compound	case	functional	remark	base-10 logarithm of the per-site net rate in s⁻¹ at 150 °C, assuming no competing reactions	base-10 logarithm of the per-site net rate in s⁻¹ at 250 °C, assuming no competing reactions	base-10 logarithm of the per-site net rate in s⁻¹ at 350 °C, assuming no competing reactions	base-10 logarithm of the per-site net rate in s⁻¹ at 450 °C, assuming no competing reactions
hydroxylated monoclinic ZrO2(-111), with 4.5 bridging OH per nm²	reaction HfCp2Me2 → Hf(C5H5)2Me* + Me* (HfCp2Me2 = bis(cyclopentadienyl)dimethylhafnium), 1.33 nm² cell, gas at 10 Pa	transition-state theory on optB88-vdW//r²SCAN+rVV10	r2SCAN+rVV10 missed its lab check on sticking probabilities; a lower path may exist; includes a rearrangement of the surface; the product can fall back, so it assumes a further step that takes 1 s; with estimated vibrations	-0.2	-3.1	-5.1	-6.5